Within PBE0-D3(BJ)//ωB97X-D3(BJ), the gas-phase protolysis NiCp2 + HCl → NiCpCl + CpH (remark: the same calculation in ωB97M-V missed its lab check on transition metals' reaction enthalpies) is found to have a ΔH_r(T = 298 K) of 5.9 kJ mol⁻¹. Within PBE0-D3(BJ), the gas-phase reaction SnH3(OiPr) → SnH2 + iPrOH (remark: not checked against measurements) is found to have a 298 K reaction enthalpy of 92.6 kJ mol⁻¹ and a ΔS_rxn at 298 K and 1 bar of 154 J/(mol K). Within ωB97M-V//PBE0-D3(BJ), the gas-phase reaction Mo(PhEt)2 → Mo(PhEt) + PhEt (PhEt: ethylbenzene) (remark: not checked against measurements; unsure, as CCSD(T) disagrees) is found to have a ΔH_r(T = 298 K) of 341.3 kJ mol⁻¹. the gas-phase reaction GaH3 + HF → GaH2F + H2 was studied in ωB97M-V//PBE0-D3(BJ), where its 298 K reaction enthalpy equals -83.8 kJ mol⁻¹, its reaction Gibbs free energy at 298 K and 1 bar equals -81 kJ mol⁻¹, its reaction Gibbs free energy at 500 K and 1 bar equals -80 kJ mol⁻¹ and its reaction Gibbs free energy at 700 K and 1 bar equals -79 kJ mol⁻¹. Within PW6B95-D3(BJ)//ωB97X-D3(BJ), the gas-phase reaction Mo(N(CH3)2)4 + SiH3NHSiH3 → Mo(N(SiH3)2)(N(CH3)2)3 + HN(CH3)2 (second reactant: a molecular model of an imide bridge; surface modeled: silicon nitride) (remark: not checked against measurements) is found to have a ΔH_r(T = 298 K) of -12.6 kJ mol⁻¹. the gas-phase reaction MoO2Br2 + SiF(OSiH3)3 → MoO(OSi(OSiH3)3)Br2F (second reactant: a molecular model of a fluoride; surface modeled: silica) was studied in ωB97M-V//ωB97X-D3(BJ) (remark: not checked against measurements; the new group bends back onto the metal, which a surface may not allow), where its ΔH_r(T = 298 K) equals -2.1 kJ mol⁻¹, its Δ_rG(100 °C, 1 bar) equals 74.8 kJ mol⁻¹, its Δ_rG(200 °C, 1 bar) equals 95.3 kJ mol⁻¹, its Δ_rG(300 °C, 1 bar) equals 115.6 kJ mol⁻¹ and its Δ_rG(400 °C, 1 bar) equals 135.6 kJ mol⁻¹. the gas-phase reaction IrF4 → IrF3 + F was studied in ωB97M(2)//PBE0-D3(BJ) (remark: not checked against measurements), where its ΔH_r(T = 298 K) equals 375.8 kJ mol⁻¹. Within ωB97M-V//PBE0-D3(BJ), the gas-phase reaction Bi(NHMe)3 → BiH(NHMe)2 + HN=CH2 (remark: not checked against measurements) is found to have a 298 K reaction enthalpy of 103.1 kJ mol⁻¹, a reaction Gibbs free energy at 298 K and 1 bar of 55 kJ mol⁻¹, a reaction Gibbs free energy at 500 K and 1 bar of 20 kJ mol⁻¹ and a reaction Gibbs free energy at 700 K and 1 bar of -13 kJ mol⁻¹. Within ωB97M(2)//PBE0-D3(BJ), the gas-phase reaction Al(CH3CH(CH2)CH3)2(acac) → Al(CH3CH(CH2)CH3)(acac)(CH3) + CH3CHCH2 (acac: acetylacetonate) (remark: not checked against measurements) is found to have a ΔH_r(T = 298 K) of 82.0 kJ mol⁻¹. Within ωB97M-V//PBE0-D3(BJ), the gas-phase reaction ZrMe4 + HF → ZrMe3F + CH4 (remark: not checked against measurements) is found to have a 298 K reaction enthalpy of -238.8 kJ mol⁻¹, a reaction Gibbs free energy at 298 K and 1 bar of -240 kJ mol⁻¹, a reaction Gibbs free energy at 500 K and 1 bar of -240 kJ mol⁻¹ and a reaction Gibbs free energy at 700 K and 1 bar of -239 kJ mol⁻¹. Within ωB97M(2)//PBE0-D3(BJ), the gas-phase reaction AlMe2(iBu) → AlHMe2 + Me2C=CH2 (remark: not checked against measurements) is found to have a 298 K reaction enthalpy of 104.0 kJ mol⁻¹. the gas-phase proton-transfer reaction NbF₅ + HCOOH → Nb(HCOO)F₄ + HF was studied in r²SCAN-D4//ωB97X-D3(BJ) (remark: the same calculation in ωB97M-V missed its lab check on transition metals' reaction enthalpies), where its ΔH_r(T = 298 K) equals 12.7 kJ mol⁻¹. Within ωB97M-V//ωB97X-D3(BJ), the gas-phase proton-transfer reaction NbI₅ + CH₃OH → Nb(CH₃O)I₄ + HI (remark: this method missed its lab check on transition metals' reaction enthalpies) is found to have a ΔH_r(T = 298 K) of -61.3 kJ mol⁻¹, a Δ_rG(100 °C, 1 bar) of -58.0 kJ mol⁻¹, a Δ_rG(200 °C, 1 bar) of -57.2 kJ mol⁻¹, a Δ_rG(300 °C, 1 bar) of -56.5 kJ mol⁻¹ and a Δ_rG(400 °C, 1 bar) of -56.0 kJ mol⁻¹. Within r²SCAN-D4//PBE0-D3(BJ), the gas-phase reaction Al(C2H5)2Br → Al(C2H5) + CH3CH2Br (remark: not checked against measurements) is found to have a ΔH_r(T = 298 K) of 336.7 kJ mol⁻¹. Within r²SCAN+rVV10//PBE0-D3(BJ), the gas-phase reaction MoOCl → MoO + Cl is found to have a ΔH_r(T = 298 K) of 465.7 kJ mol⁻¹. Within ωB97M(2)//PBE0-D3(BJ), the gas-phase reaction Si(NiPr2)(OMe)3 → SiH(OMe)3 + iPrN=CMe2 (remark: not checked against measurements) is found to have a 298 K reaction enthalpy of 139.0 kJ mol⁻¹.